We ran vdW-DF-C09 on the (110) surface of NbRu₂Zr (No. 225) (4.5 Å film) and found that its work function Φ is 3.8 eV.
When the (010) surface of Al₅Co₆Ga (No. 65) (12.0 Å film) is calculated with r2SCAN+rVV10, the work function Φ is 5.0 eV.
We ran r2SCAN+SOC on the (001) surface of Ag₃GaMgZn (No. 11) (8.9 Å film) (remark: doubtful) and found that its work function Φ is 4.1 eV.
We ran PBEsol on the (112̄0) surface of C₃Mo₄ (No. 160) (6.0 Å film) and found that its work function Φ is 4.4 eV.
We ran optB86b-vdW on the (101̄0) surface of Ge₂Hf₃SiTi₃ (No. 189) (6.0 Å film) and found that its work function Φ is 4.0 eV.
When the (010) surface of C₅MoTa₂Zr₂ (No. 44) (6.8 Å film) is calculated with r2SCAN, the work function Φ is 3.4 eV.
We ran rVV10 on a sheet of Al₃GaN₃Sb (No. 156) (1 layer) (remark: doubtful: the differences between the cells may be largely numerical noise or rounding) and found that its work function Φ is 4.7 eV.
We ran r2SCAN on the (100) surface of BiHf₂SbTi₂ (No. 107) (5.9 Å film) (remark: doubtful: the cells may differ in a second way, such as a distortion that only some of them made, so their differences needn't come from the stated change) and found that its work function Φ is 3.9 eV.
We ran HSE12s on the (100) surface of P₂ScTi₂Zr (No. 107) (5.5 Å film) and found that its work function Φ is 3.6 eV.
When a (11-20) film of Ba₆Pd₂Zn (about 8 Å thick (on the ordered crystal's own axes)) is calculated with r2SCAN, the work function Φ is 2.2 eV.
When the (110) surface of CuMoTi₂ (No. 225) (8.7 Å film) is calculated with r2SCAN, the work function Φ is 4.4 eV.
When the (010) surface of Al₅Co₆Nb (No. 65) (6.1 Å film) is calculated with vdW-DF2, the work function Φ is 4.7 eV.
We ran PBEsol on the (110) surface of MoIr2Al (P4/mmm) (6.0 Å film) and found that its work function Φ is 4.9 eV.
When a (101) film of AgTiZr (about 10 Å thick, with Li for the outermost Ag) is calculated with PBEsol, the work function Φ is 3.3 eV.
When the (110) surface of MnGaB (Cmmm) (5.5 Å film) is calculated with r2SCAN (remark: doubtful: the cells may be in different spin or electronic states, so their differences needn't come from the stated change), the work function Φ is 4.6 eV.
We ran r2SCAN on the (100) surface of AgSn (I4/m) (5.3 Å film) and found that its work function Φ is 4.5 eV.
When the (110) surface of Ni₂Ti₃Zr₂ (No. 12) (14.3 Å film) is calculated with vdW-DF3-opt2, the work function Φ is 4.1 eV.
We ran HSE06 on the (110) surface of AuPdTi (No. 107) (9.4 Å film) and found that its work function Φ is 4.6 eV.
When the (111) surface of cubic titanium trialuminide (11.4 Å film) is calculated with PBEsol, the work function Φ is 4.5 eV.
When a (0001) film of TaCo2Ni (about 12 Å thick (on the ordered crystal's own axes), with Ir for the outermost Co) is calculated with HSE06 (remark: doubtful), the work function Φ is 5.5 eV.
We ran optPBE-vdW on the (110) surface of CV₃ (No. 63) (8.4 Å film) and found that its work function Φ is 4.0 eV.
We ran r2SCAN+SOC on the (100) surface of C₂CaRu₂ (No. 139) (3.8 Å film) and found that its work function Φ is 4.3 eV.
We ran PBEsol on the (110) surface of Mg2Sc3Ni2 (Cmmm) (3.6 Å film) and found that its work function Φ is 3.6 eV.
We ran r2SCAN on a (110) film of Ti4AgZn (about 8 Å thick, with Li for the outermost Ag) (remark: doubtful: the cells may be in different spin or electronic states, so their differences needn't come from the stated change) and found that its work function Φ is 3.9 eV.
When the (110) surface of Mg₄Sr (No. 87) (5.1 Å film) is calculated with PBEsol, the work function Φ is 3.7 eV.
When the (112̄0) surface of Al₂IrLa (No. 160) (10.9 Å film) is calculated with PBEsol, the work function Φ is 3.9 eV.
We ran r2SCAN on the (10-10) surface of PdNiSn (P-62m) (6.1 Å film) and found that its work function Φ is 4.6 eV.
We ran HSE06 on the (100) surface of AgBaMg₂Zn (No. 107) (9.1 Å film) and found that its work function Φ is 3.1 eV.
When the (112̄0) surface of Au₂BaGa₂Hf (No. 187) (8.9 Å film) is calculated with r2SCAN, the work function Φ is 3.5 eV.
We ran PBEsol on the (101̄0) surface of PTe₂Y₃ (No. 164) (7.1 Å film) and found that its work function Φ is 3.4 eV.
When the (110) surface of TaTi₈ (No. 139) (12.2 Å film) is calculated with HSE06, the work function Φ is 3.9 eV.
When the (101̄1) surface of Cu₃Si₂ (No. 166) (9.3 Å film) is calculated with AM05, the work function Φ is 4.5 eV.